DFT results

Within r²SCAN+D4, SbAsSe$_3$ [No. 62] is found to have an atomic volume of 26.8 Å³/atom.
Ruddlesden-Popper Sr3Fe2O6 [I4/mmm] was studied in r²SCAN, where its atomic volume equals 13.7 Å³/atom.
Within r²SCAN+U, Na$_2$SrMnV$_2$O$_8$ [No. 14] is found to have a density ρ of 3.78 g/cm³ and a formation energy ΔE$_{cp}$ relative to the most competing phases of -14 meV/atom.
TaRu$_2$Pt(212) surface [No. 123] was studied in r²SCAN, where its E$_{vac}$ − E$_F$ equals 4.58 eV.